First-principles data

vdW-DF2 run on SrInN (P4/nmm), (100) surface, 7.7 Å film finished: VBM depth below vacuum = 2.92 eV
PBEsol run on RbK2H2F (I4/mmm), (110) surface, 5.6 Å film finished: VBM depth below vacuum = 3.55 eV
LDA run on La2GeI2 (R-3m, #166), 2D sheet, 1-layer finished: VBM depth below vacuum = 5.10 eV
HSE06+D3 run on In3SeF7 (P3m1, #156), 2D sheet, 1-layer (remark: doubtful) finished: VBM depth below vacuum = 8.36 eV